crystal & symmetry & functional & remark & highest optical phonon frequency at Γ [cm^-1] \\
\hline
ordered LiSn$_{0.5}$Ge$_{0.5}$Se$_2$ & I$\bar{4}$2m & r2SCAN meta-GGA & without LO-TO splitting & 364 \\
ordered AuIn$_{0.5}$Ga$_{0.5}$Te$_2$ & I$\bar{4}$2m & PET-OMat-S (machine-learned potential) & without LO-TO splitting & 182 \\
ordered Sr$_{0.8}$Ca$_{0.2}$O & I4/m & DFT (PBEsol) & without LO-TO splitting & 370 \\
HfPd$_4$Zn & F$\bar{4}$3m & DFT (PBEsol) & without LO-TO splitting & 355 \\
Ti$_3$Si$_2$O & C2/m & DFT (PBEsol) & without LO-TO splitting & 477 \\
Ba2SiS4 & Ama2 & SevenNet-0 (machine-learned potential) & without LO-TO splitting & 479 \\
Au$_3$InSn$_3$ & R$\bar{3}$ & PET-OMat-S (machine-learned potential) & without LO-TO splitting & 138 \\
VCo7 & P-6m2 & SevenNet-l3i5 (machine-learned potential) & without LO-TO splitting & 298 \\
Zr$_4$Mo$_3$ & I4/mmm & PET-OMat-S (machine-learned potential) & without LO-TO splitting & 242 \\
Pb$_3$Sn$_3$SSe$_5$ & P3m1 & PET-OMat-S (machine-learned potential) & without LO-TO splitting & 195 \\
CaBi$_2$SiO$_6$ & R3 & SevenNet-l3i5 (machine-learned potential) & without LO-TO splitting & 680 \\
ordered Nb$_{0.75}$Ta$_{0.25}$Co & P4/mmm & MACE-MPA-0 (machine-learned potential) & doubtful: it relaxed to a cell whose proportions differ from the given one's by over 8%; without LO-TO splitting & 209 \\